tetragonal LaRu$_2$Si$_2$ [#139] / linear response in PBEsol / electron-phonon coupling constant: 0.25
cubic Ti$_4$Mo$_3$Zn [#229] / linear response in PBEsol / electron-phonon coupling constant: 1.02
hexagonal ReTc$_3$ [#187] / linear response in PBEsol / electron-phonon coupling constant: 0.67
cubic Ba$_2$PdHg [#225] / linear response in PBEsol / electron-phonon coupling constant: 0.67
RaAu [Fm-3m] / linear response in PBEsol / electron-phonon coupling constant: 0.27
tetragonal NaPdH$_2$ [#123] / linear response in PBEsol / electron-phonon coupling constant: 0.29
trigonal YAlI [#164] / linear response in PBEsol / electron-phonon coupling constant: 0.22
ThSnH [Cmcm] / linear response in PBEsol / electron-phonon coupling constant: 0.59
cubic YMgRh$_4$ [#216] / linear response in PBEsol / electron-phonon coupling constant: 0.53
tetragonal SrRu$_2$B$_2$ [#139] / linear response in PBEsol / electron-phonon coupling constant: 0.36
La3PbC [Pm-3m] / linear response in r2SCAN / electron-phonon coupling constant: 0.75
Sc3BN [P3m1] / linear response in PBEsol / electron-phonon coupling constant: 0.58
tetragonal Co$_2$AlSi$_3$ [#115] / linear response in PBEsol / electron-phonon coupling constant: 0.56
hexagonal Ti$_2$NbC$_3$ [#194] / linear response in PBEsol / electron-phonon coupling constant: 0.74
MgIn2 [Cmmm] / linear response in r2SCAN / electron-phonon coupling constant: 0.62
LiSr2PdH6 [P4/mmm] / linear response in r2SCAN / electron-phonon coupling constant: 0.73
cubic SiB$_4$P$_3$ [#215] / linear response in PBEsol / electron-phonon coupling constant: 0.51
tetragonal Y$_3$ScS$_2$ [#99] / linear response in PBEsol / electron-phonon coupling constant: 0.39
tetragonal InPb$_2$Sn$_2$ [#139] / linear response in PBEsol / electron-phonon coupling constant: 1.43
rhombohedral TiAs$_2$S$_2$ [#166] / linear response in PBEsol / electron-phonon coupling constant: 0.27
orthorhombic RbHg$_2$ [#74] / linear response in PBEsol / electron-phonon coupling constant: 0.70
hexagonal CaLaSi$_4$ [#191] / linear response in PBEsol / electron-phonon coupling constant: 0.71
1T-ZrTe2 [P-3m1] / linear response in PBEsol / electron-phonon coupling constant: 0.39
cubic LiLuTl$_6$ [#225] / linear response in PBEsol / electron-phonon coupling constant: 0.80
YbCu2 [Imma] / linear response in PBEsol / electron-phonon coupling constant: 0.11
Li3Cu2Be [C2/m] / linear response in PBEsol / electron-phonon coupling constant: 0.41
orthorhombic SrSn$_5$ [#71] / linear response in PBEsol / electron-phonon coupling constant: 0.74
tetragonal CaPdH$_2$ [#123] / linear response in r2SCAN / electron-phonon coupling constant: 0.40
CrB-type CaSi [Cmcm] / linear response in PBEsol / electron-phonon coupling constant: 0.25
rhombohedral Ac$_2$Cu$_2$Se [#166] / linear response in PBEsol / electron-phonon coupling constant: 0.44
rhombohedral YIr$_2$Al [#166] / linear response in PBEsol / electron-phonon coupling constant: 0.50
RhIrAl2 [Fm-3m] / linear response in PBEsol / electron-phonon coupling constant: 0.18